DFT results

Within DFT (r2SCAN), a Ga atom (bonded to 5 O; 2.41 Å from the defect) at interstitial H (charge +1; as a hydroxyl; nearest metals Ga at 2.4 Å, Ga at 2.5 Å, In at 2.6 Å, In at 2.9 Å and In at 3.1 Å) in amorphous indium-gallium oxide (1:2 In:Ga) (remark: such values missed their lab check; a learned potential made the glass) is found to have a quadrupole coupling C_Q of ⁷¹Ga of 9.7 MHz and a field-gradient asymmetry η of 0.59.

Within DD-PBE0 on HSE06 geometries, Al on Ga's site next to interstitial N in wurtzite GaN in P63mc (charge +1, spin 1, about Cs symmetry, nucleus: Ga with 4 N at 1.92 to 1.95 Å, 5.44 Å from the atom with the most spin, mean of 2 alike) (remark: the isotropic part lacks core polarization) is found to have an isotropic ⁶⁹Ga hyperfine coupling a of 7.10 MHz and an axial ⁶⁹Ga hyperfine coupling b (A∥ = a + 2b) of 0.93 MHz.

the gas-phase oxidative addition IrCp(CO) + H2 → IrH2Cp(CO) was studied in r²SCAN-D4//ωB97X-D3(BJ) (remark: the same calculation in ωB97M-V missed its lab check on activation energies; strong spin-orbit coupling is left out), where its activation enthalpy at 298 K (from separated reactants, triplet path) equals 38.3 kJ/mol.

Within rev-vdW-DF2, Ni(111) with adsorbed CH3CH(CH)NCHCNC(CH2)CH2 is found to have a shortest bond from adsorbate C to surface Ni of 1.89 Å, a shortest bond from adsorbate N to surface Ni of 1.90 Å, a longest C-C bond length within the adsorbate of 1.53 Å and a longest C-N bond length within the adsorbate of 1.48 Å.